Calculations on GaCu2BS4 (I-4) with GGA-PBEsol (remark: doubtful) yield a conduction-band effective mass of 0.27 m_0.

With r²SCAN+SOC, we obtain for GaCu2BSe4 (I-4) a conduction-band effective mass of 0.13 m_0.

Calculations on In2Al2P3Sb (R3m) with LDA yield a conduction-band effective mass of 0.09 m_0.

With MS2, we obtain for In2TlCsBr4 (P2/m) (remark: doubtful) a conduction-band effective mass of 0.41 m_0.

Calculations on K2MgGeO4 (I-4) with GGA-PBEsol yield a conduction-band effective mass of 0.41 m_0.

Calculations on HgHI (P1) with rVV10 yield a conduction-band effective mass of 0.41 m_0.

With GGA-PBEsol, we obtain for GaB2P3 (Imm2) a conduction-band effective mass of 0.32 m_0.

With LMBJ, we obtain for AgLi3Cl4 (I-42m) a conduction-band effective mass of 0.64 m_0.

Calculations on InScN2 (R-3m) with LDA yield a conduction-band effective mass of 0.40 m_0.

With r²SCAN, we obtain for KRb3BrCl3F4 (Amm2) a conduction-band effective mass of 1.58 m_0.

With GGA-PBEsol, we obtain for InLiSSe (I212121) a conduction-band effective mass of 0.24 m_0.

With r²SCAN, we obtain for RbLiTe (F-43m) a conduction-band effective mass of 0.30 m_0.

With rVV10, we obtain for Hf2Se4Br3Cl (P1) a conduction-band effective mass of 1.21 m_0.

Calculations on ZnHg2MgS4 (R3m) with optB88-vdW yield a conduction-band effective mass of 0.08 m_0.

Calculations on MgSrAsH (P3m1) with LDA (remark: doubtful: it relaxed to a cell whose proportions differ from the given one's by over 8%) yield a conduction-band effective mass of 0.32 m_0.

Calculations on Al2SSeTe (Cm) with mTASK yield a conduction-band effective mass of 0.46 m_0.

Calculations on BeBa3N2Se (P4/mmm) with HISS+SOC yield a conduction-band effective mass of 0.41 m_0.

With r²SCAN, we obtain for CaSr5O6 (C2/m) (remark: doubtful) a conduction-band effective mass of 0.52 m_0.

Calculations on Sn5S2Se2Te (R3m) with TM (remark: doubtful: the gap is so narrow that the bands may be inverted) yield a conduction-band effective mass of 0.12 m_0.

With TASK, we obtain for TiCd2Se2S2 (Fmm2) a conduction-band effective mass of 0.70 m_0.

With r²SCAN+D3(BJ), we obtain for Pt3HfS3Se5 (Pm) a conduction-band effective mass of 0.42 m_0.

Calculations on Cu2B2STeSe2 (C2) with GGA-PBEsol yield a conduction-band effective mass of 0.36 m_0.

Calculations on Ga2B2P3Sb (R3m) with HSE06 (remark: doubtful) yield a conduction-band effective mass of 0.34 m_0.

With AK13, we obtain for Ga7P4As2Sb (R3m) a conduction-band effective mass of 0.24 m_0.

With r²SCAN, we obtain for Rb2CdSnCl6 (R-3) a conduction-band effective mass of 0.39 m_0.

Calculations on HgAg2SiTe4 (I-42m) with r²SCAN (remark: doubtful: the gap is so narrow that the bands may be inverted) yield a conduction-band effective mass of 0.04 m_0.

With HLE17, we obtain for MgHg3S4 (P-4m2) a conduction-band effective mass of 0.15 m_0.

Calculations on TlLi2AsBr6 (R-3) with LDA yield a conduction-band effective mass of 0.53 m_0.

With GGA-PBEsol, we obtain for TaNa2CsS4 (I-42m) a conduction-band effective mass of 1.02 m_0.

Calculations on Cu2ZnSiO4 (C2/m) with r²SCAN yield a conduction-band effective mass of 0.54 m_0.

With HSE06, we obtain for CsKOsO4 (I-4) a conduction-band effective mass of 3.29 m_0.

With r²SCAN+D3(BJ), we obtain for CdYNS (R-3m) a conduction-band effective mass of 0.24 m_0.